Simulation summary

Within r2SCAN+U, Cu3Be2B6O14 (P-43m) is found to have an atomic volume of 7.9 Å³/atom.